Task: estimate the an independent-particle absorption spectrum with spin-orbit coupling (PBE, with HSE06's shift) result for SrCd2I6 (#164) (gap: HSE06, wavelength: 589, thickness: 500).
Answer: optical absorption coefficient at 589 nm including spin-orbit coupling 0.00 per μm